Simulation summary

When the formation of PtH(SH)Cl₂(CO)₂ from PtCl₂(CO)₂ and H₂S by gas-phase oxidative addition is calculated with CCSD(T)//ωB97X-D3(BJ) (remark: the same calculation in ωB97M-V missed its lab check on transition metals' reaction enthalpies), the reaction enthalpy at 298 K is 95.4 kJ/mol.
We ran PW6B95-D3(BJ)//ωB97X-D3(BJ) on the gas-phase oxidative insertion of Cu(acac) into SiH$_2$Cl$_2$ to give CuH(SiHCl$_2$)(acac) (acac: acetylacetonate) (remark: the same calculation in ωB97M-V missed its lab check on transition metals' reaction enthalpies; a species has a lower, rearranged form; a species is a high-lying triplet, not what would really form) and found that its reaction enthalpy at 298 K is 172.4 kJ/mol.
We ran ωB97M-V//ωB97X-D3(BJ) on the gas-phase reaction MoH2Cp2 + Si(NH2)(OSiH3)3 → MoH2(NH2)Cp + Si(OSiH3)3(cyclo[CHCHCHCHCH]) (second reactant: a molecular model of an amino group on oxide; surface modeled: silicon oxynitride) (remark: not checked against measurements) and found that its reaction enthalpy at 298 K is 252.8 kJ/mol, its Gibbs energy of reaction at 100 °C and 1 bar is 244.1 kJ/mol, its Gibbs energy of reaction at 200 °C and 1 bar is 241.4 kJ/mol, its Gibbs energy of reaction at 300 °C and 1 bar is 238.6 kJ/mol and its Gibbs energy of reaction at 400 °C and 1 bar is 235.6 kJ/mol.
When the gas-phase ligand exchange Ni(acac)2 + SiH2I2 → Ni(acac)I + SiH2IOC(CH3)(CHC(CH3)(O)) (acac: acetylacetonate) is calculated with PW6B95-D3(BJ)//ωB97X-D3(BJ) (remark: not checked against measurements; a ground state's spin is unsure), the reaction enthalpy at 298 K is 7.1 kJ/mol.
We ran r²SCAN-D4//ωB97X-D3(BJ) on the gas-phase ligand exchange ReCl5 + AlH(CH3)2 → ReHCl4 + Al(CH3)2Cl (remark: not checked against measurements; strong spin-orbit coupling is left out) and found that its reaction enthalpy at 298 K is -106.5 kJ/mol.
We ran ωB97M-V//ωB97X-D3(BJ) on the gas-phase protolysis Ta(CH3O)4(NH2) + NH3 → Ta(CH3O)3(NH2)2 + CH3OH (remark: this method missed its lab check on transition metals' reaction enthalpies) and found that its reaction enthalpy at 298 K is 49.1 kJ/mol, its Gibbs energy of reaction at 100 °C and 1 bar is 45.3 kJ/mol, its Gibbs energy of reaction at 200 °C and 1 bar is 43.8 kJ/mol, its Gibbs energy of reaction at 300 °C and 1 bar is 42.3 kJ/mol and its Gibbs energy of reaction at 400 °C and 1 bar is 40.6 kJ/mol.
When the bimolecular gas-phase insertion step GeH$_2$ + SiH$_2$I$_2$ → GeH$_3$SiHI$_2$ is calculated with CCSD(T)//ωB97X-D3(BJ), the reaction enthalpy at 298 K is -186.5 kJ/mol.
When the gas-phase oxidative addition RhCl3 + HBr → RhHBrCl3 is calculated with r²SCAN-D4//ωB97X-D3(BJ) (remark: the same calculation in ωB97M-V missed its lab check on transition metals' reaction enthalpies; a ground state's spin is unsure; a species has a lower, rearranged form), the reaction enthalpy at 298 K is -18.8 kJ/mol.
We ran PW6B95-D3(BJ)//ωB97X-D3(BJ) on the gas-phase reaction InCl$_2$I + HI → InClI$_2$ + HCl and found that its reaction enthalpy at 298 K is -31.3 kJ/mol.
We ran PW6B95-D3(BJ)//ωB97X-D3(BJ) on the gas-phase reaction ScBr$_3$ + CH$_3$SH → Sc(CH$_3$S)Br$_2$ + HBr (remark: the same calculation in ωB97M-V missed its lab check on transition metals' reaction enthalpies) and found that its reaction enthalpy at 298 K is 72.5 kJ/mol.
When the gas-phase protolysis Ru(acac)2(CO)2 + HCOOH → Ru(HCOO)(acac)(CO)2 + Hacac (Hacac: acetylacetone (enol), acac: acetylacetonate) is calculated with ωB97M-V//ωB97X-D3(BJ) (remark: this method missed its lab check on transition metals' reaction enthalpies), the reaction enthalpy at 298 K is 34.9 kJ/mol, the Gibbs energy of reaction at 100 °C and 1 bar is 26.4 kJ/mol, the Gibbs energy of reaction at 200 °C and 1 bar is 23.4 kJ/mol, the Gibbs energy of reaction at 300 °C and 1 bar is 20.4 kJ/mol and the Gibbs energy of reaction at 400 °C and 1 bar is 17.2 kJ/mol.
We ran PW6B95-D3(BJ)//ωB97X-D3(BJ) on the exchange reaction WH$_2$Cl$_4$(g) + SiH$_4$(g) → WH$_3$Cl$_3$(g) + SiH$_3$Cl(g) (remark: not checked against measurements) and found that its reaction enthalpy at 298 K is -39.2 kJ/mol.